1. CTiW (11-20) surface (P3m1), d<sub>slab</sub> = 4.5 Å: PBEsol work function 3.72 eV
2. CdTe<sub>2</sub>Zn (110) surface (I-42d), d<sub>slab</sub> = 11.1 Å: r2SCAN (remark: doubtful: it includes the strain energy of another functional's geometry) surface energy 0.30 J/m2
3. Al<sub>2</sub>AsGaN<sub>2</sub> (100) surface (I-4m2), d<sub>slab</sub> = 8.4 Å: r2SCAN density of states within about 0.2 eV of the Fermi level 0.085 states/eV per atom
4. Ge4SSe3 (Pmc21), sheet, 2 layers: LDA cleavage energy 0.50 J/m2
5. Ge<sub>3</sub>Sn (R3m): MACE-MPA-0 (machine-learned potential) energy of formation 0.04 eV/atom
6. delta-GaSe (P6<sub>3</sub>mc), atomically thin sheet, 2-layer slab: r2SCAN+D3(BJ) ionization energy 5.71 eV; vs lab value: GaSe (phase not stated): ionisation energy = 5.4 eV
7. alpha-NaFeO2-type BiKS<sub>2</sub> (10-10) surface, d<sub>slab</sub> = 10.8 Å: r2SCAN work function 4.48 eV
8. Al<sub>3</sub>Ni (Pm-3m): PBEsol (remark: doubtful) density of states within about 0.4 eV of the Fermi level 0.472 states/eV per atom
9. InSbSeTe<sub>2</sub> (R3m), atomically thin sheet, 3-layer slab: MACE-MPA-0+D3(BJ) (machine-learned potential) cleavage energy 0.47 J/m2
10. AlAs<sub>3</sub>GaIn (Imm2): PBEsol longitudinal speed of sound in a polycrystal 4.769 km/s, transverse speed of sound in a polycrystal 2.670 km/s, elastic Debye temperature 304.6 K
11. minrecordite C<sub>2</sub>CaO<sub>6</sub>Zn, Ga<sub>C</sub> defect, 1 of 8 replaced: r2SCAN+D3(BJ) (remark: doubtful: the cell isn't fully relaxed) substitution energy 2.85 eV
12. CdI2-type Se<sub>2</sub>Sn, atomically thin sheet, 1 ML: PBE+D3 electron affinity 5.36 eV; vs lab value: Se2Sn (P-3m1): electron affinity = 5.18 eV (n-type)
13. α-BrHfN, V<sub>Hf</sub><sup>×</sup> defect, periodic cell with 24 atoms: TPSS (remark: doubtful: the moment doesn't fit the electron count, so bands are partly filled on this k-mesh) calculated widest gap near the Fermi level 2.557 eV, calculated gap between filled and empty levels 0.000 eV
14. IrPtSi<sub>2</sub> (P2<sub>1</sub>/m): LDA (remark: doubtful: it includes the strain energy of another functional's geometry) energy of formation -0.79 eV/atom
15. MoSe<sub>3</sub>TeW (P3m1), V<sub>W</sub><sup>×</sup> defect, periodic cell with 24 atoms: PBE+D3(BJ) (remark: doubtful: the moment doesn't fit the electron count, so bands are partly filled on this k-mesh) net spin moment of the cell 1.704 μB, largest spin moment on one atom 0.230 μB
16. β-ZrSi (Cmcm): PBE density of states within about 0.2 eV of the Fermi level 0.283 states/eV per atom